DFT results

Task: estimate the r2SCAN+rVV10 result for the band of the Si-F stretch of F bonded to Si (4 modes per cell) on amorphous SiO₂ with 4.1 × 10¹⁴ F atoms/cm² (1.5 nm² surface cell) (remark: such values missed their lab check in r2SCAN+rVV10; one small patch, and a learned potential made the glass).
Answer: harmonic vibrational frequency (intensity-weighted average) 961 cm-1